Crystal & Case & Theory & Remark & Electron affinity [eV] \\
\hline
Bi4Sb2Se9 & atomically thin sheet & PBEsol & - & 5.06 \\
ordered In0.5Ga0.5S & atomically thin sheet, +1% uniaxial strain along a shortest lattice vector, other dimensions held & PBEsol & - & 4.49 \\
WSSe & atomically thin sheet & SCAN & doubtful & 3.74 \\
PtTe2 & atomically thin sheet & PBE0@PBE & - & 3.74 \\